Formula	Space group	Case	Functional	Remark	Result	expt.
Al8NP7	P-4m2, no. 115	-	AM05	-	computed min. direct gap 0.880 eV	-
HgMg2N2	I4/mmm, no. 139	-	PET-OMat-S (machine-learned potential)	-	bulk modulus K 103 GPa	-
SnPbSSe	R3m, no. 160	-	DFT (r2SCAN)	-	formation energy -0.54 eV/atom	-
MgCdZnSe3	R3m	-	hybrid DFT (HSE06)	-	computed min. direct gap 2.132 eV	-
Ta2VSi2Ge	Cmmm	-	DFT (r2SCAN)	-	mean atomic volume 15.1 Å³/atom	-
Co4PdPt	F-43m, no. 216	-	PBEsol+DMFT	-	largest long-lived d-shell local moment in the paramagnetic state 1.238 μ_B; largest equal-time local magnetic moment of any d shell 1.747 μ_B; effective mass enhancement 3.111	-
Fe5Ni	P4/mmm	-1.5% uniaxial strain along [001]	DFT (PBEsol)	not the ground state	wavenumber of the lowest-lying optical phonon at the Brillouin zone centre (negative if imaginary) 82.84 1/cm	-
ordered CdGeP1.5As0.5	C2, no. 5	-	DFT (r2SCAN)	-	computed band gap 0.95 eV	-
Pt3KCsSe4	Fmm2, no. 42	-	revTPSS	-	mean atomic volume 29.2 Å³/atom	-
HfTi2O6	Cm	-	MACE-MPA-0 (machine-learned potential)	-	formation energy -3.30 eV/atom	-
tin ditelluride (SnTe2)	P-3m1, no. 164	-	DFT (LDA)	-	mean density of states in a window of roughly ±0.2 eV centred on EF 0.523 states/eV per atom; avg. Fermi velocity vF 9.797 10⁵ m/s	-
CuAlTe2	I-42d	-	hybrid DFT (HSE06)	-	a-axis lattice constant 6.071 angstrom; lattice constant c 12.01 angstrom; ρ_calc 5.190 g/cm³; average nearest-neighbor distance ⟨dNN⟩ 2.612 angstrom; minimum distance from Al to its nearest neighbors 2.632 angstrom; longest Al bond length in the first coordination shell 2.632 angstrom	a = 5.96 Å (chalcopyrite, 300 K), density = 5.5 g/cm³ (chalcopyrite)
AgNi3Fe2	P4/mmm, no. 123	-	MS1	-	formation energy 0.05 eV/atom	-
kesterite-type MnCu2GeS4	-	-	DFT (r2SCAN)	-	formation energy -0.62 eV/atom	-
NbInTlRbTe4	I222, no. 23	-	DFT (PBEsol)	-	bulk modulus K 17 GPa	-
ordered Sc0.25Ga0.25Al0.5N	P-42m, no. 111	-	DFT (LDA)	-	average electron effective mass 0.33 m_e	-
ordered BeSe0.5Te0.5	I-42d, no. 122	+2.25% biaxial strain in the (100) plane	DFT (PBEsol)	-	elastic strain energy 7.103 meV/atom; average in-plane stress (tensile positive) 2.537 GPa	-
SnGeO2	P4/nmm	+1% uniaxial strain along [100]	hybrid DFT (HSE06)	-	computed band gap 1.25 eV	-
ordered Ge0.2Si0.8C	I-4, no. 82	-	hybrid DFT (HSE06)	-	computed band gap 2.32 eV	-
GaLaCaSi	Amm2, no. 38	-	PET-MAD-S 1.6 (machine-learned potential)	-	formation energy -0.70 eV/atom	-
CuSe	Pmmn	on the lattice of CuTe	HSE06+D3(BJ)	doubtful	avg. Fermi velocity vF 5.691 10⁵ m/s	-
GaLa2Te	Cmcm, no. 63	-	PET-MAD-S 1.6 (machine-learned potential)	-	formation energy -1.26 eV/atom	-
Pd2Ga3	P-3m1	-	DFT (r2SCAN)	-	mean atomic volume 16.2 Å³/atom	-
Rh2Re	Cmcm, no. 63	-1% biaxial strain in the (010) plane	WC	-	mean density of states in a window of roughly ±0.2 eV centred on EF 0.625 states/eV per atom	-
ordered In0.6Al0.4P0.2Sb0.8	R3m, no. 160	+3% biaxial strain in the (0001) plane	PET-OMat-S (machine-learned potential)	-	mean atomic volume 33.2 Å³/atom	-
KHf2N3	P-3m1	-	HSE06+BSE	-	index of refraction at 589 nm (excitons included) 2.810	-
Ti2HfGeO8	Pmmm, no. 47	-	AM05	-	mean atomic volume 10.7 Å³/atom	-
AgCuNb	P63/mmc, no. 194	-	rSCAN	-	mean density of states in a window of roughly ±0.4 eV centred on EF 0.343 states/eV per atom	-
Ag2Zn2AlInSe6	P1	-	HSE12s	-	mean atomic volume 25.3 Å³/atom	-
ZnPt4Ge2	P4/mmm, no. 123	-	DFT (r2SCAN)	-	ρ_calc 15.04 g/cm³; average nearest-neighbor distance ⟨dNN⟩ 2.620 angstrom; a-axis lattice constant 3.964 angstrom; lattice constant c 6.961 angstrom; mean distance d_avg of the 12 nearest atoms from the Pt site 2.841 angstrom	-
AgSn2Te3	Immm	+1% uniaxial strain along [010]	DFT (r2SCAN)	-	mean atomic volume 29.4 Å³/atom	-
ordered CuSn0.5Ge0.5O3	Pmm2, no. 25	-	HSE06+D3(BJ)	not the ground state	total magnetic moment per atom 0.20 Bohr magnetons per atom	-